wurtzite aluminum nitride (P6₃mc), Os_{Al}, charge -1, spin 1, about C3v symmetry, nucleus: Os with 4 N at 2.11 to 2.17 Å, part of the defect and with the most spin by DD-PBE0 on HSE06 geometries (remark: transition-metal guests' couplings missed their lab check; the orbital term is left out, and may be large; the isotropic part lacks core polarization) -> dipolar hyperfine coupling constant T of ¹⁸⁹Os (A∥ = A_iso + 2T) -79.5 MHz
an O vacancy near the interface of amorphous La2O3 on amorphous HfO2, 0.5 Å into the amorphous La2O3 from interface 1, at a site bonded to 1 Hf + 3 La by HSE (remark: one site in one model; this method missed its lab check) -> thermodynamic charge-state transition energy (+1/0) measured from the valence band top of amorphous La₂O₃ 3.68 eV, separation between the amorphous La₂O₃ conduction-band edge and the +1/0 trap level, EC − Et 1.05 eV, thermodynamic charge-state transition energy (+1/0) measured from the valence band top of amorphous HfO₂ 4.36 eV, separation between the amorphous HfO₂ conduction-band edge and the +1/0 trap level, EC − Et 1.19 eV